[r²SCAN+SOC] YSc2Zn (P4mm, #99), neutral Zn vacancy defect, supercell of 32 atoms: mean density of states in a window of roughly ±0.4 eV centred on EF = 1.341 states/eV per atom
[SG4] Pd3TeSe3 (Cm): mean density of states in a window of roughly ±0.4 eV centred on EF = 0.516 states/eV per atom
[DFT (PBEsol)] CaYPd8B2 (P-31m), neutral B vacancy, 36-atom cell: mean density of states in a window of roughly ±0.4 eV centred on EF = 0.382 states/eV per atom
[OFR2] Hf3Pd2Al7 (C2/m, #12), neutral Hf vacancy defect (16-fold site), supercell of 36 atoms: mean density of states in a window of roughly ±0.4 eV centred on EF = 0.321 states/eV per atom
[DFT (PBEsol)] AuAgSn4 (C2/m, #12), Ge at the Sn position, sublattice concentration 1/16: mean density of states in a window of roughly ±0.4 eV centred on EF = 0.432 states/eV per atom
[r²SCAN+rVV10] L12 FePt3 (Pm-3m) (remark: not the ground state): mean density of states in a window of roughly ±0.4 eV centred on EF = 0.826 states/eV per atom, electron spin polarization in an energy window around EF = -32.94 %, maximum local spin moment = 3.517 Bohr magnetons; vs measured: ordered moment 3.3 μB (Cu3Au type, for Fe, atomically ordered, neutron diffraction)
[DFT-LDA] Ag7Al3 (Pm, #6), Cd at the Ag position (site 3 of 7), sublattice concentration 1/28: mean density of states in a window of roughly ±0.4 eV centred on EF = 0.250 states/eV per atom
[HSE06 hybrid DFT] Ca2YCu2 (P4/mbm, #127): mean density of states in a window of roughly ±0.4 eV centred on EF = 0.566 states/eV per atom